DFT results

* MnI2·2H2O (C2/m): r²SCAN (remark: the magnetic order is undecided) maximum magnetic moment on an individual atom 4.13 μ_B, saturation magnetisation μ_0M_s 0.36 T, magnetic energy difference ΔE = E_other − EFM (lowest-energy other order) -2 meV per magnetic atom